DFT results

* unsupported 6-cation-layer Hf0.5Zr0.5O2 (001) slab cleaved from the antipolar Pbca phase, Miller indices referred to a 10.0 × 5.2 × 5.1 Å cell, alternating Hf and Zr planes, under -3% biaxial strain, clean surfaces: LDA on r2SCAN+rVV10 geometries (remark: not checked against measurements; it may have no barrier to the lower form; only metastable) surface energy (mean of both faces, relative to the equally strained crystal) 2.04 J/m², relative energy (unstrained monoclinic P21/c bulk taken as zero) 594.9 meV per cation, size of the vacuum-level shift from one face to the other 0.00 eV
* a free-standing (001) film of 10 cation layers cut from rutile (P42/mnm) GeO2, 2×2 cell, with 4 HF taken up on each face per 78 Å² cell: r2SCAN on r2SCAN+rVV10 geometries (remark: not checked against measurements) surface energy (mean of both faces, relative to the crystal and free HF at 0 K) 0.39 J/m², ΔE vs. bulk rutile (P42/mnm) + free HF at 0 K 95.3 meV per cation, adsorption energy per HF relative to the bare film (negative if favorable) -2.311 eV
* hexagonal cobalt (Co) (#194), (4-1-30) face, miscut from (10-10), no reconstruction, short first interlayer spacing on the terrace, second-lowest-energy step-edge termination (PBEsol), minimum coordination number 5 at Co: GGA-PBEsol (remark: not checked against measurements) surface energy 3.12 J/m² [experiment: Co (phase not stated): mean surface energy = 2.282 J/m² (high temperature, printed temperature unit doubtful)]
* unsupported (101) nanosheet comprising 5 cationic layers of t-ZrO2 (P42/nmc), indexed in a 3.6 × 3.6 × 5.2 Å basis, double-sided NH3 adsorption, 3 per side per 45 Å² cell: PBEsol on r2SCAN+rVV10 geometries (remark: not checked against measurements) surface energy (mean of both faces, relative to the crystal and free NH3 at 0 K) 0.27 J/m²